{"compound": "Sc₄PtAu₂Zn(112̄0) slab", "space_group": "R3̄m, #166", "system": "11.7 Å slab", "method": "r²SCAN", "WF [eV]": 3.74}
{"compound": "Nb₂PdSi₂(100) slab", "space_group": "P4/mbm, #127", "system": "15.9 Å slab", "method": "r2SCAN+SOC", "WF [eV]": 3.81}
{"compound": "HfSb₂(101) slab", "space_group": "I4/mcm, #140", "system": "11.3 Å slab", "method": "HSE06", "WF [eV]": 4.37}
{"compound": "RhAl₃(112̄0) slab", "space_group": "P6₃/mmc, #194", "system": "4.3 Å slab", "method": "r2SCAN+D3(BJ)", "WF [eV]": 4.68}
{"compound": "CsNaSb(100) slab", "space_group": "I4/mmm, #139", "system": "8.2 Å slab", "method": "r2SCAN+rVV10", "WF [eV]": 2.74}
{"compound": "TiTa5", "space_group": "P21/m", "system": "(010) surface, 9.2 Å film", "method": "HSE06", "WF [eV]": 4.97}
{"compound": "CoPTe(010) slab", "space_group": "P2₁/c, #14", "system": "8.7 Å slab", "method": "mBEEF", "WF [eV]": 4.98}
{"compound": "MnNiSe₂(101̄0) slab", "space_group": "P3̄m1, #164", "system": "9.4 Å slab", "method": "PBEsol+SOC", "remark": "doubtful", "WF [eV]": 5.16}
{"compound": "SrAg₄Ge₂(100) slab", "space_group": "Cmmm, #65", "system": "4.4 Å slab", "method": "PBEsol", "WF [eV]": 3.68}
{"compound": "NaCl-type UAs(001) slab", "system": "17.1 Å slab", "method": "MVS", "WF [eV]": 3.79}
{"compound": "NiAgCu₃(112̄0) slab", "space_group": "R3m, #160", "system": "5.2 Å slab", "method": "r²SCAN", "WF [eV]": 4.29}
{"compound": "Ta2WS5Se", "space_group": "Cm", "system": "sheet, 2 layers", "method": "r2SCAN+rVV10", "remark": "doubtful", "WF [eV]": 5.94}
{"compound": "Y₃Au₅(101̄0) slab", "space_group": "P6̄2m, #189", "system": "6.3 Å slab", "method": "PBEsol", "WF [eV]": 3.59}
{"compound": "MgRhZn", "system": "thin film exposing the (001) face, slab thickness of about 14 Å, surface indexed in the ordered cell", "method": "mBEEF", "WF [eV]": 3.93}
{"compound": "BaZnAl₃", "system": "thin film exposing the (100) face, roughly 13 Å in thickness, outermost Zn sites occupied by Mg", "method": "HISS", "WF [eV]": 3.59}
{"compound": "ScHf₂N₃(101̄0) slab", "space_group": "P3̄m1, #164", "system": "11.0 Å slab", "method": "r²SCAN", "WF [eV]": 4.17}
{"compound": "CoVO₄(110) slab", "space_group": "Cmcm, #63", "system": "13.5 Å slab", "method": "r2SCAN+rVV10", "remark": "doubtful: the run may have ended in a false, metastable or unconverged electronic or spin state", "WF [eV]": 3.94}
{"compound": "Pt₃Zn₂(101̄1) slab", "space_group": "R3̄m, #166", "system": "4.8 Å slab", "method": "r²SCAN", "WF [eV]": 4.84}
{"compound": "TaNb₂Ge₂(101) slab", "space_group": "P4/mbm, #127", "system": "9.4 Å slab", "method": "PBEsol", "WF [eV]": 4.03}
{"compound": "MnAu₄Ag(101) slab", "space_group": "P4/mmm, #123", "system": "6.3 Å slab", "method": "r²SCAN", "remark": "not the ground state", "WF [eV]": 4.79}
{"compound": "Sc₂Ni₂In", "system": "thin film exposing the (100) face, thickness t ≈ 7 Å (ordered-cell indices), Fe substitution at the outermost Ni sites", "method": "PBEsol", "WF [eV]": 3.47}
{"compound": "NiAu₂Zn₃(110) slab", "space_group": "P4/mmm, #123", "system": "8.5 Å slab", "method": "r2SCAN+rVV10", "WF [eV]": 4.94}
{"compound": "ZrIr₂In(100) slab", "space_group": "I4/mmm, #139", "system": "6.4 Å slab", "method": "r²SCAN", "WF [eV]": 4.23}
{"compound": "YScAuAg(110) slab", "space_group": "F4̄3m, #216", "system": "9.8 Å slab", "method": "HISS", "WF [eV]": 3.56}
{"compound": "RuCuGa₂(110) slab", "space_group": "P4/mmm, #123", "system": "4.4 Å slab", "method": "TM", "WF [eV]": 4.71}
{"compound": "MoPd₁₂(001) slab", "space_group": "Im3̄, #204", "system": "7.3 Å slab", "method": "TM", "WF [eV]": 4.96}
{"compound": "Pt₂Ni₈Ga(110) slab", "space_group": "C2/m, #12", "system": "10.4 Å slab", "method": "HISS", "remark": "doubtful", "WF [eV]": 4.54}
{"compound": "PtB(101̄0) slab", "space_group": "P3̄m1, #164", "system": "15.9 Å slab", "method": "MS-B86bl", "remark": "doubtful", "WF [eV]": 5.37}
{"compound": "BaCaPt₂Ga₂(112̄0) slab", "space_group": "P3̄m1, #164", "system": "8.8 Å slab", "method": "MS0", "WF [eV]": 3.00}
{"compound": "PuPt(001) slab", "space_group": "Cmcm, #63", "system": "4.2 Å slab", "method": "LDA", "WF [eV]": 3.66}
{"compound": "SnZnSSe", "system": "In_Zn in a sheet, 1 out of 9", "method": "PBEsol", "remark": "doubtful", "WF [eV]": 4.10}
{"compound": "TiTa2Ru4Al", "space_group": "P4/mmm", "system": "(110) surface, 8.7 Å film", "method": "PBEsol", "WF [eV]": 4.65}